Simulation summary

| formula | symmetry | case | functional | remark | result |
|---|---|---|---|---|---|
| Bi2Sb4Te9 | Cm | sheet, 2 layers | r²SCAN+D3(BJ) | doubtful | electron affinity 4.3 eV |
| KMg2Zn2AsO3 | Amm2 | - | PBE | - | volume 17 Å³ per atom |